DFT results

crystal & symmetry & method & remark & mixing energy relative to La2NSeF and Lu2NSeF in the C2/m structure [meV atom⁻¹] \\
\hline
LuLaNSeF & C2/m, #12 & HSE12 & doubtful: it includes the strain energy of another functional's geometry & 59.08 \\